- SnBaPCl [R3m]: GGA-PBEsol hole mass (harmonic mean over directions) 0.853 m_e
- Sn3Ge3N8 [R3], (0001) biaxial strain, ε = +0.8%: GGA-PBE (remark: doubtful) hole mass (harmonic mean over directions) 1.636 m_e
- AlGaB2N4 [P3m1], (0001) biaxial strain, ε = -1.5%: GGA-PBEsol hole mass (harmonic mean over directions) 1.062 m_e, energy relative to the unstrained cell 7.190 meV/atom, mean in-plane stress, positive in tension -9.149 GPa
- GeSi2 [C2/c], (001) biaxial strain, ε = -3.6%: mBJ hole mass (harmonic mean over directions) 0.264 m_e